ZnSr₆Ba₂₃O₃₀ (P1) was studied in PBE0, where its calculated E_gap equals 4.3 eV.
Mg2HgTe3 (Pnnm) was studied in DFT-HSE06, where its calculated E_gap equals 1.9 eV.
Within DFT-r2SCAN, Ti2Ta3Re3N12 (P-62m) is found to have a calculated E_gap of 0.0 eV.
Os₂USiC (Cmcm) was studied in DFT-HSE06, where its calculated E_gap equals 0.0 eV.
Within DFT-r2SCAN, Au₃Y (I4/mmm) is found to have a calculated E_gap of 0.0 eV.
Within DFT-r2SCAN, ReLiN₂ (P6₃/mmc) is found to have a calculated E_gap of 0.4 eV.
Within DFT-HSE06, rhodium sulphate (R-3) is found to have a calculated E_gap of 3.7 eV.
HgCs₂ (P-3m1) was studied in DFT-r2SCAN, where its calculated E_gap equals 0.0 eV.